Compound, Symmetry, Functional, Enthalpy of mixing ΔH_mix from the R3c end members BiAlO₃ and BiScO₃ [meV/atom]
Bi₂ScAlO₆, R3, WC, 6.356